Calculated properties

When Ba1 Li2 Pb1 S4 [I-42m, #121] is calculated with r2SCAN+rVV10, the volumetric mass density is 4.19 g/cc, the ΔE vs. competing phases is 68 meV per atom and the E_coh per atom is 3.91 eV per atom.

We ran r2SCAN+rVV10 on Be1 K1 P1 [P4/nmm, #129] and found that its volumetric mass density is 2.28 g/cc, its ΔE vs. competing phases is 82 meV per atom and its E_coh per atom is 3.29 eV per atom.

We ran r2SCAN meta-GGA on Gd2Ni4GaP3 [P4mm] and found that its volumetric mass density is 8.07 g/cc, its ΔE vs. competing phases is 44 meV per atom, its E_coh per atom is 4.94 eV per atom and its DOS at the Fermi level is 0.38 per eV per atom.

We ran r2SCAN meta-GGA on Ca1 S3 Zr1 [R-3, #148] and found that its volumetric mass density is 3.15 g/cc, its ΔE vs. competing phases is 29 meV per atom and its E_coh per atom is 5.36 eV per atom.

When Bi1 O2 Tl1 [P21/m, #11] is calculated with r2SCAN+rVV10, the volumetric mass density is 8.75 g/cc, the ΔE vs. competing phases is 43 meV per atom and the E_coh per atom is 3.72 eV per atom.

We ran r2SCAN meta-GGA on LaRu2Al3 [P6/mmm] and found that its volumetric mass density is 6.49 g/cc, its E_coh per atom is 5.11 eV per atom and its DOS at the Fermi level is 0.772 per eV per atom.

When B1 Cu1 Pt3 [P3m1, #156] is calculated with r2SCAN meta-GGA, the volumetric mass density is 16.69 g/cc, the ΔE vs. competing phases is 104 meV per atom, the E_coh per atom is 5.55 eV per atom and the DOS at the Fermi level is 0.51 per eV per atom.

We ran r2SCAN meta-GGA on LaYAl2O6 [Pmn21] and found that its volumetric mass density is 5.92 g/cc, its ΔE vs. competing phases is 25 meV per atom and its E_coh per atom is 6.83 eV per atom.

We ran r2SCAN meta-GGA on Li4MoO5 [P-1] and found that its volumetric mass density is 3.85 g/cc, its ΔE vs. competing phases is 11 meV per atom and its E_coh per atom is 4.90 eV per atom.

We ran r2SCAN meta-GGA on B6 Nb3 Ni20 [Fm-3m, #225] and found that its volumetric mass density is 8.70 g/cc, its ΔE vs. competing phases is -12 meV per atom, its E_coh per atom is 5.51 eV per atom and its DOS at the Fermi level is 0.67 per eV per atom.

We ran r2SCAN meta-GGA on L12 TiAl3 [Pm-3m] and found that its volumetric mass density is 3.45 g/cc, its ΔE vs. competing phases is 33 meV per atom, its E_coh per atom is 4.27 eV per atom and its DOS at the Fermi level is 0.55 per eV per atom. When TiAl3 (I4/mmm) is measured, the density is 3.4 g/cm³.

When C1 N3 Na1 Si1 [Pbca, #61] is calculated with r2SCAN meta-GGA, the volumetric mass density is 2.28 g/cc, the ΔE vs. competing phases is 18 meV per atom and the E_coh per atom is 5.34 eV per atom.

We ran r2SCAN meta-GGA on Cu1 O8 Ta3 [C2/c, #15] and found that its volumetric mass density is 8.73 g/cc, its ΔE vs. competing phases is 38 meV per atom and its E_coh per atom is 6.94 eV per atom.

When Ca2 Mg1 O6 Te1 [R-3, #148] is calculated with r2SCAN meta-GGA, the volumetric mass density is 4.65 g/cc, the ΔE vs. competing phases is 21 meV per atom and the E_coh per atom is 5.05 eV per atom.

When Cs2 In1 Na3 O4 [Ibam, #72] is calculated with r2SCAN meta-GGA, the volumetric mass density is 4.34 g/cc, the ΔE vs. competing phases is 45 meV per atom and the E_coh per atom is 3.32 eV per atom.

We ran r2SCAN+rVV10 on O13 Pb4 Sn2 Ta2 [Imm2, #44] and found that its volumetric mass density is 9.14 g/cc, its ΔE vs. competing phases is -19 meV per atom and its E_coh per atom is 5.65 eV per atom.